DFT results

Q: What does r2SCAN give for an O atom (bonded to 1 Ga and 2 Zn; 2.76 Å from the defect) at interstitial H (charge +1; as a hydroxyl; nearest metals Ga at 2.3 Å, Ga at 2.3 Å, Zn at 2.5 Å, In at 2.9 Å and In at 3.0 Å) in InGaZnO4 (amorphous, low density, 5.53 g/cm³) (remark: not checked against measurements; a learned potential made the glass; includes a lasting rearrangement of the glass; without the cell's charged background, about 0.2 eV higher per unit of positive charge; with the core hole its sign may differ)?
A: The O 1s XPS binding energy shift (initial-state approximation) referenced to the mean of all O sites in the defect-free film is -0.41 eV and the ΔEB(O 1s, initial state) with respect to the same site in the defect-free cell is -0.09 eV.